DFT results

Crystal	System	Functional	Remark	Result
Si(111) terminated with one Cl per outermost Si atom	etch step (*Si)SiCl3 + *Si-Cl → *Si-*Si + SiCl4(g), where the two that stay were already bonded before the step (SiCl4 leaving, with a neighbour's Cl; once the site has reacted with 2 HCl), in-plane supercell area: 1.15 nm2	HSE06-D3(BJ)//r²SCAN+rVV10 with a CCSD(T) cluster correction	not checked against measurements; includes the strain of a crowded layer	reaction energy (to the adsorbed products, before desorption) -0.59 eV
reaction Rh(C2H4)2(acac)* → Rh(CH3C(O)CHC(CH2)O)(C2H4)2* + H* on Rh(211)	acac: acetylacetonate	r²SCAN+rVV10//rev-vdW-DF2	this method puts whole depositions too far uphill; the slab's lower magnetic state isn't used	reaction energy (each species adsorbed separately) -1.52 eV
cyclo[C(CHCH)CCHCHCHCH]* + O* → cyclo[C(CHCH)CCCHCHCH]* + OH* on Mo(321)	-	RPBE//rev-vdW-DF2	not checked against measurements	reaction energy (each species adsorbed separately) -0.39 eV
amorphous phase of Si$_3$N$_4$	reaction Si-N + H2 → Si-H + H-N of one molecule with one Si-N bond, at one 1.66 Å bond selected for low transition-state and product energies, attacked Si coordinated by 4 N, leaving N by 2 Si, Si–N–Si angle 113°	r²SCAN+rVV10	this method missed its lab check on reaction energies; a learned potential made the glass; the attacked bond doesn't fully break	reaction energy (from the free gas and the empty glass, negative if favourable) -0.38 eV
decomposition of surface-bound CH$_4$ to surface-bound CH$_3$ and hydrogen adatom on Ru(10$\bar{1}$5)	-	RPBE//rev-vdW-DF2	not checked against measurements	reaction energy (each species adsorbed separately) -0.36 eV
(001)-(2×1) surface of Si, clean away from the reaction site	reaction SiH2Cl* → SiH2* + Cl* (decomposition of an adsorbed fragment; the group's Cl moves to a surface Si atom that is three or more bonds from its site, and its Si atom bonds to a surface Si atom that is two bonds from its site) at the two atoms of one dimer (Si-SiH2Cl and Ge-Cl), 2.36 nm² simulation cell	HSE06-D3(BJ)//r²SCAN+rVV10	not checked against measurements; a state with two lone dangling bonds may have a lower, spin-polarized form	reaction energy -0.55 eV
the reaction NH3* + O* → NH2* + OH* on Al-terminated Al3Ti(110)	-	r²SCAN+rVV10//rev-vdW-DF2	not checked against measurements	reaction energy (each species adsorbed separately) 0.30 eV
the reaction Ni(CH3N(CH3)CH2C(CH3)O)* → Ni* + CH3N(CH3)CH2C(CH3)O* on Si-terminated NiSi2(111)	-	RPBE//rev-vdW-DF2	this method puts whole depositions too far uphill	reaction energy (each species adsorbed separately) 0.17 eV
amorphous MoO$_3$, OH coverage 4.1 nm⁻² (native MoOx model)	reaction HfCp2Me2 → Hf(C5H5)2Me* + Me* (HfCp2Me2 = bis(cyclopentadienyl)dimethylhafnium), 1.46 nm² periodic slab model	ωB97M-V//r²SCAN+rVV10	not checked against measurements; one patch of a glass that a learned potential made	reaction energy (from the separated reactants to the adsorbed products) -2.09 eV
the reaction SiI2N(CH3)2* → SiIN(CH3)2* + I* on Si-terminated C49-TiSi2(021) (axes a < c < b)	-	r²SCAN+rVV10//rev-vdW-DF2	not checked against measurements	reaction energy (each species adsorbed separately) -0.82 eV
bare InAs(110)	reaction Sn (adatom) + In (top layer) → Sn (top layer) + In (adatom) (an adatom's exchange into the top layer), 1.57 nm² simulation cell	RPBE//r²SCAN+rVV10	not checked against measurements	reaction energy -0.64 eV
the reaction CHCC* → CH* + C2* on Al/Co-terminated CoAl(110)	-	RPBE//rev-vdW-DF2	not checked against measurements; the program warned about an electronic state	reaction energy (each species adsorbed separately) -0.08 eV